Simulation summary

According to r²SCAN+rVV10, PbS (I41/amd) has a frequency of the softest optical mode at the Brillouin-zone center of -1 cm-1 and an ω_max(Γ) with LO–TO splitting of 272 cm-1. At the r2SCAN level, Li2PdPt (P-6m2) shows a flat-surface solar absorptance of 37 %, a plasmonic quality factor −ε1/ε2 at 633 nm of 0.80, a reflectance (633 nm) of 59 % and a light transmittance τv of a layer of thickness 10 nm under daylight illumination of 51 %. At the DD-r²SCANH with spin-orbit coupling level, Ca2 Nb1 O6 Sc1 (R3, no. 146) shows a DD-r²SCANH Eg(min. direct) − Eg(fundamental) of 0.08 eV. At the r2SCAN level, O'-form phosphoric anhydride (remark: without LO-TO splitting) shows a highest optical phonon frequency at Γ of 1402 cm-1.